Computed values

Crystal; Space group; Method; Result
AgNaSe; P4/nmm, no. 129; DFT-r2SCAN; magnetization M 0.0 μB/atom
InAgMg2Ba; I4mm, no. 107; DFT-r2SCAN; magnetization M 0.0 μB/atom
TaNi2Te2; Pnma, no. 62; r2SCAN+rVV10; "D_calc 9.30 g/cm3; signed distance to the hull of all other phases (positive above) 3 meV per atom; cohesive energy of the solid 5.02 eV/atom; total DOS at the Fermi energy 0.47 per eV per atom"
Zn2IrMg; Fm-3m, no. 225; DFT-r2SCAN; magnetization M 0.0 μB/atom
Mn2MgSr2P2O2; R-3m, no. 166; DFT-r2SCAN; magnetization M 0.0 μB/atom
Ti2ThH6; Imm2, no. 44; DFT-r2SCAN; formation energy from the elements -0.5 eV/atom
TaHfAlO6; P4_2nm, no. 102; DFT-PBE; formation energy from the elements -3.0 eV/atom
LuCo5Pt4; I4/mmm; DFT-r2SCAN; "D_calc 15.08 g/cm3; cohesive energy of the solid 5.52 eV/atom; total DOS at the Fermi energy 0.509 per eV per atom"